Computed values

With r2SCAN meta-GGA, we obtain for TiMn (#221) a n(Ti 3d) per atom summed over filled states of 3.0, a Ti 3d-band center vs. EF (occupied states) of -1.74 eV, a n(Mn 3d) per atom summed over filled states of 5.9 and a Mn 3d-band center vs. EF (occupied states) of -1.93 eV.

With r2SCAN meta-GGA, we obtain for Y5RhGa2 (Pbam) a n(Y 4d) per atom summed over filled states of 1.9, an Y 4d-band center vs. EF (occupied states) of -1.66 eV, a n(Rh 4d) per atom summed over filled states of 8.4, a Rh 4d-band center vs. EF (occupied states) of -2.83 eV, a n(Ga 4s) per atom summed over filled states of 1.2 and a Ga 4s-band center vs. EF (occupied states) of -6.11 eV.